Calculated properties

optB88-vdW//rev-vdW-DF2 predicts that the reaction Ru(MeCp)2* + O* → Ru(MeCp)* + cyclo[C(CH3)(O)CHCHCHCH]* on Ru(0001) (remark: the same calculation in rev-vdW-DF2 missed its lab check; only an estimate, as no saddle converged) has an activation energy Ea (reference: reactants adsorbed separately) of 0.74 eV.

optB88-vdW//rev-vdW-DF2 predicts that the elementary step MoF6* + H* → MoF5* + HF* on Mo(111) (remark: the same calculation in rev-vdW-DF2 missed its lab check; only an estimate, as no saddle converged; further bonds break past the saddle) has an activation energy Ea (reference: reactants adsorbed separately) of 0.25 eV.

optB88-vdW//rev-vdW-DF2 predicts that the reaction Al(CH3)* + H* → Al* + CH4* on Rh(111) (remark: the same calculation in rev-vdW-DF2 missed its lab check) has an activation energy Ea (reference: reactants adsorbed separately) of 1.64 eV.